{"formula": "TaSSe", "sg": "P3m1", "case": "neutral Se vacancy (site 1 of 4), 36-atom cell", "xc": "PBE+D3(BJ)", "mean outward shift of the defect site's first shell of neighbours [Å]": 0.265, "largest shift of a host atom [Å]": 0.551}